DFT (r2SCAN) gives V2OH2F2 in No. 15 an average bond length from F to its 2 closest atoms of 2.068 Å and an average bond length from H to its 2 closest atoms of 1.776 Å.